First-principles data

orthorhombic Nb3C2 in Cmcm, no. 63 was studied in DFT-r2SCAN (remark: doubtful: it includes the strain energy of another functional's geometry), where its ΔE_f equals -0.56 eV per atom. Within DFT-r2SCAN, tetragonal Pt2Ni2CoRu3 in I4mm, no. 107 is found to have a ΔE_f of 0.07 eV per atom. cubic Mo4NiGaS8 in F-43m, no. 216 was studied in optB86b-vdW (remark: doubtful: it includes the strain energy of another functional's geometry), where its ΔE_f equals -0.87 eV per atom. orthorhombic FeTi2Si2 in Immm, no. 71 was studied in SevenNet-0 (machine-learned potential), where its ΔE_f equals -0.77 eV per atom. trigonal ErAlSi2 in P-3m1, no. 164 was studied in PET-OMat-S (machine-learned potential), where its ΔE_f equals -0.41 eV per atom. Within rVV10, BaPbPCl in Pmm2 is found to have a ΔE_f of -1.11 eV per atom. Within DFT-PBEsol, orthorhombic MnCo2Pt5 in Cmmm, no. 65 is found to have a ΔE_f of -0.12 eV per atom. Within DFT-PBEsol, K2LiTiCl6 in P-3m1 is found to have a ΔE_f of -1.86 eV per atom. Within AM05, hexagonal MnNi3 in P63/mmc, no. 194 (remark: doubtful: it includes the strain energy of another functional's geometry) is found to have a ΔE_f of -0.05 eV per atom. Within r2SCAN+D3(BJ), trigonal Ga2Al4Sb3As3 in P3m1, no. 156 (remark: doubtful: it includes the strain energy of another functional's geometry) is found to have a ΔE_f of -0.35 eV per atom. cubic Sc3BiO in Pm-3m, no. 221 was studied in MS1, where its ΔE_f equals -1.36 eV per atom. ZrCo6Ge6 in P6/mmm was studied in DFT-PBEsol, where its ΔE_f equals -0.42 eV per atom. trigonal Ba3Mg2Cu2Bi4 in P-3m1, no. 164 was studied in DFT-PBEsol (remark: doubtful: it includes the strain energy of another functional's geometry), where its ΔE_f equals -0.59 eV per atom. rhombohedral ScInGaCrO6 in R3, no. 146 was studied in DFT (LDA) (remark: doubtful: it includes the strain energy of another functional's geometry), where its ΔE_f equals -2.51 eV per atom. Within AM05, cubic Na2IrBr6 in Fm-3m, no. 225 is found to have a ΔE_f of -0.79 eV per atom. Within BEEF-vdW, trigonal TiSn2NbSe8 in P3m1, no. 156 is found to have a ΔE_f of -0.59 eV per atom.